First-principles data

rhombohedral GaAl2LaO6 (R3, #146) (at the lattice parameters of InAl2GaO6) was studied in DFT-HSE06, where its calculated band gap E_g equals 6.16 eV.
As measured, Bi2Te3 (R-3m) has a band gap of 0.15 eV (300 K). Bi2Te3 (R-3m) was studied in r²SCAN+D3(BJ), where its calculated band gap E_g equals 0.46 eV.
Within DFT-PBE, rhombohedral BVGe2 (R3m, #160) (remark: not the ground state) is found to have a calculated band gap E_g of 0.00 eV.
Within HSE03, hexagonal PbHCl (P63/mmc, #194) is found to have a calculated band gap E_g of 0.00 eV.